Computed values

* LaAl4 (I4/mmm): r2SCAN mass per unit volume 3.86 g cm⁻³, ΔE vs. competing phases 5 meV atom⁻¹, cohesive energy per atom 4.04 eV/atom, DOS at EF 0.50 per eV per atom; vs measured: density = 4.08 g/cm³ (tetragonal, X-ray density)
* Ba2SiSe3S (#11): r²SCAN+rVV10 mass per unit volume 4.63 g cm⁻³, ΔE vs. competing phases 27 meV atom⁻¹, cohesive energy per atom 4.67 eV/atom